Simulation summary

Al5As3Se3 [Pmm2] was studied in r2SCAN+D3(BJ), where its average volume per atom equals 24 Å³/atom.
Within r2SCAN, CsCaBr3 [P4/mbm] is found to have a crystallographic density Dx of 3.703 g cm⁻³, an average nearest-neighbour interatomic distance of 3.048 Å, a unit-cell parameter a of 8.021 Å, a lattice parameter c of 5.753 Å and an average distance from Br to its 2 nearest neighbors of 2.867 Å. Experiment gives CsCaBr3 (Pm-3m) a density of 3.72 g/cm³ (Eu2+-doped).